DFT results

At the HSE06 level, AgCsSeF6 (space group P312) (in the unit cell of CsKSeF6) shows a calculated smallest direct gap of 5.517 eV.

According to r2SCAN, BiPO4 (space group Cmcm) has a formation energy of -2.09 eV/atom. In the lab, BiPO4 (monoclinic, P21/c) shows a formation enthalpy of -1173 kJ/mol.

According to PBEsol, RhNb4 (space group I4/m) (remark: without LO-TO splitting) has a highest zone-center phonon frequency of 254 cm-1.

At the MS1 level, BiAlO3 (space group C2/m) shows a volume of 12.3 Å³/atom.